DFT results

Crystal, Space group, System, Theory, Remark, Residual resistivity ρ0 [μΩ-cm], Residual resistivity per unit defect concentration [μΩ cm per % of sites]
cubic Ir, Fm-3m, "randomly distributed Si_Ir substitutional defects, defect-to-lattice-site ratio 2.9:100, frozen ions, orientationally averaged", PBEsol + Kubo-Greenwood, not checked against measurements, 12.4, 4.3